Computed values

* Y2NiF8(110) slab in #12, thickness t = 11.0 Å: r²SCAN CBM depth below vacuum 2.33 eV
* CaZnAs(100) slab in #12, thickness t = 9.8 Å: HSE06 vacuum work function 3.21 eV
* Zr3RuO(110) slab in #63, thickness t = 6.3 Å: GGA-PBEsol vacuum work function 3.13 eV
* Sc2PdCu in #225, neutral missing copper atom (VCu), 32-atom supercell, referenced to the pure elements: MACE-MPA-0 (machine-learned potential) formation energy 0.96 eV
* MgBe2Se3(010) slab in #9, thickness t = 11.5 Å: HSE06 computed electronic band gap 3.71 eV
* Ta (elemental tantalum) in #229, substitutional hafnium (HfTa), substitution level 1/32: r²SCAN+SOC near-Fermi-level density of states (DOS, window half-width ≈ 0.4 eV) 1.308 states/eV per atom
* HfTa2NbN4(11-20) slab in #156, thickness t = 4.5 Å: r²SCAN near-Fermi-level density of states (DOS, window half-width ≈ 0.2 eV) 0.546 states/eV per atom
* IrRhZnAl in F-43m: OFR2 computed electronic band gap 0.00 eV
* HfPdSb in #189: GGA-PBEsol heat of formation -0.60 eV/atom
* HfZr2 in #189: r²SCAN unit-cell parameter a 5.594 Å, unit-cell edge length c 5.117 Å
* Rb2LiRhBr6(11-20) slab in #164, thickness t = 14.5 Å: GGA-PBEsol CBM depth below vacuum 4.40 eV
* Co8MnAl3Ga4 in #221: HSEsol near-Fermi-level density of states (DOS, window half-width ≈ 0.4 eV) 0.382 states/eV per atom, spin polarization around the Fermi energy -24.66 %, largest single-site spin moment (m_max) 3.665 Bohr magnetons